Computed values

Within MS2, InAl$_{3}$AsP$_{3}$ [Pmm2] (remark: doubtful: it includes the strain energy of another functional's geometry) is found to have an enthalpy of mixing ΔH$_{mix}$ from the Pmm2 end members InAl$_{3}$As$_{4}$ and InAl$_{3}$P$_{4}$ of 6.872 meV per atom.